Computed values

## a-SiO2 with OH coverage of 4.1 nm⁻², C atom (in C6H14NSi; bonded to 2 H, N and C; one of 2 alike) of the adsorbed product of the step O-H* + SiMe3(NC4H8) → O-SiMe2(NC4H8)* + CH4, surface coverage 0.69 nm⁻²
HSE06 ΔSCF on r²SCAN+rVV10 geometries results
remark: its lab check passed, but had no case like this; one small patch, and a learned potential made the glass; the surface is metastable, as it has a lower form; the product may have lower forms
carbon 1s ionisation energy referred to the adsorbate-free surface's vacuum level after calibration against a single measured line: 291.06 eV